Computed values

We ran r2SCAN ΔSCF on an oxygen vacancy defect (Vac_O) in zircon-type ZrSiO4 (charge +2, atom: Si with 4 O at 1.60 to 1.75 Å, 2.5 Å from the defect) (remark: such values missed their lab check; the frozen core may make Si's shifts 10 to 20% too large) and found that its Si 2p core-level shift relative to the perfect crystal is 0.93 eV, its Si 2p BE shift due to initial-state effects, relative to the perfect lattice is 0.92 eV and its screening contribution to the Si 2p binding-energy shift with respect to the pristine crystal is 0.01 eV.

When an O atom (neighbours Ga at 1.87 Å (which has 4 O), Ga at 1.89 Å (3 O), Ga at 2.00 Å (4 O); 2.84 Å from the defect) at an O vacancy (charge +1; the missing O was bonded to 3 Ga; nearest metals Ga at 1.7 Å, Ga at 1.9 Å, Ga at 2.6 Å, Zn at 3.4 Å and Ga at 3.4 Å) in amorphous In-Ga-Zn oxide (In:Ga:Zn = 1:4:1) is calculated with LAK on r2SCAN geometries (remark: a learned potential made the glass; this form is never the stable one in HSE06), the s-projected atomic spin population (PAW sphere) is 0.007 electrons and the on-site p spin magnetisation within the PAW radius is 0.091 electrons.

We ran HISS on an iridium-on-aluminum substitution (Ir_Al) in alpha-aluminium oxide in R-3c, rhombohedral (μ_tot(q = -3) = 1 μB, μ_tot(q = -4) = 0 μB) (remark: one charge is never the lowest (negative U); an unsure charge correction; one vibration describes it poorly; such barriers missed their lab check, and real ones can be far lower) and found that its classical electron trapping barrier from configuration-coordinate potential energy curves, defect charge -3 before capture is 0.03 eV and its Marcus barrier height for electron trapping at the defect with charge -3 is 0.00 eV.

When a boron-on-arsenic substitution (B_As) in monoclinic arsenic(III) selenide (4e position, CN = 3 (Se), average neighbour distance 2.42 Å) is calculated with HSE06 (remark: a further charge may be stable; a charge may not be stable), the highest stable charge state is 0.00 e.

We ran r2SCAN+rVV10 on H2 adsorbed on amorphous HfO2 with 6.7 OH per nm², carrying the product of O-H* + RuCp2 → O-Ru(C5H5)* + CpH (1.19 nm² surface unit cell) (remark: one patch of a glass that a learned potential made; the reference surface relaxed to a lower form) and found that its change in the cell's dipole moment on adsorption (positive if its positive end points outward) is 0.17 e Å and its zero-point energy correction to the adsorption energy is 0.15 eV.

When the reaction O-H* + HfCl4 → O-HfCl3* + HCl at a full inhibitor layer of aniline (bound by aniline → C6H6N* + H*; 1.4 per nm²) on dehydrated a-SiO2 (1.4 free OH nm⁻², strained and exposed Si) (1.45 nm² surface unit cell) is calculated with optB88-vdW//r2SCAN+rVV10 (remark: not checked against measurements; one patch of a glass that a learned potential made; the slab has a lower form), the energy of the transition state with respect to the separated reactants is -0.61 eV, the Ea from the adsorbed state is 0.57 eV, the transition-state energy difference between the inhibited and uninhibited surfaces (inhibited − uninhibited, each at its best site) is -0.19 eV, the energy of the adsorbed products relative to the separated reactants is -1.09 eV and the ΔEr for non-interacting reactants going to non-interacting products is -0.57 eV.

We ran HISS on interstitial H in amorphous In-Zn oxide (In:Zn = 5:1) (Fermi level at the conduction band minimum, against ½H2) (remark: a learned potential made the glass; not checked against measurements) and found that its std. dev. over samples of E_f at the most stable site, charge +1 is 0.06 eV and its sample-to-sample spread (1σ) in the formation energy at the most stable site for charge -1, taking only the hydride form for charge -1 is 0.10 eV.

We ran PBEsol on cleavage along a (0001) plane doped with In at Co sites in cobalt metal (Co) in P6_3/mmc, hexagonal (In coverage 4.78 atoms nm⁻² or 1 per 4 primitive 1×1 cells, no net cell charge, cleavage through a 1.98 Å interlayer gap) and found that its unrelaxed E_sep (opening δ = 0.25 Å) is 0.366 J/m^2, its unrelaxed E_sep (opening δ = 0.45 Å) is 0.923 J/m^2, its unrelaxed E_sep (opening δ = 0.53 Å) is 1.164 J/m^2, its unrelaxed E_sep (opening δ = 0.65 Å) is 1.525 J/m^2, its unrelaxed E_sep (opening δ = 0.9 Å) is 2.209 J/m^2 and its unrelaxed E_sep (opening δ = 1.4 Å) is 3.187 J/m^2.